tungsten (110) (clean starting surface, added fluorine coverage 10.6 nm⁻²), recoil ejection of F from the surface, kick along the outward normal to the F atom, which has 2 F-W bonds to the surface and is outermost, 0.85 nm² cell at 0 K, one trajectory after a recoil of 5.636 eV | r2SCAN molecular dynamics | restoring force on F at 7.4 fs 3.35 eV/Å | restoring force on F at 16.26 fs 2.73 eV/Å | restoring force on F at 25.55 fs 1.81 eV/Å | restoring force on F at 39.61 fs 0.74 eV/Å | restoring force on F at 56.31 fs 0.20 eV/Å
(2×1)-reconstructed Si(100) surface with one H per dimer atom, of which 1.7 per nm² are then replaced with F, recoil ejection of F from the surface, kick along the outward normal to the F atom, which has 1 F-Si bond to the surface and is outermost, 1.18 nm² cell at 0 K, one trajectory after a recoil of 6.778 eV | r2SCAN molecular dynamics | restoring force on F at 6.78 fs 3.82 eV/Å | restoring force on F at 14.87 fs 2.94 eV/Å | restoring force on F at 23.87 fs 2.14 eV/Å | restoring force on F at 35.87 fs 1.15 eV/Å | restoring force on F at 49.37 fs 0.55 eV/Å